Calculated properties

## ZnHgCd4S6 [P3m1], lattice fixed to that of Cd4HgZnSe6
RS-DDH results
calculated energy band gap: 1.49 eV